DFT results

HSE12 predicts that cobalt incorporated on the iridium sublattice in monoclinic Ir2Ca3Ge4 [C2/m, No. 12] (1 in 8) has a density of states within about 0.4 eV of the Fermi energy of 0.314 states/eV per atom. r²SCAN predicts that ThCr2Si2-type RbCo2Se2 [I4/mmm] has an a of 3.840 Å, a c of 14.87 Å, a ρ of 5.473 g/cm³, a mean nearest-neighbor separation of 2.662 Å and a minimum nearest-neighbour distance of 2.456 Å. HSE06 predicts that magnesium incorporated on the sodium sublattice in trigonal SnNa2F6 [P-31m, No. 162] (1 in 6) has a calculated largest energy gap near the Fermi level of 6.547 eV and a calculated energy of the lowest unoccupied state relative to the highest occupied state of 0.000 eV. HSE06 predicts that monoclinic In2Ca5 [C2/c, No. 15] has a density of states within about 0.4 eV of the Fermi energy of 0.467 states/eV per atom.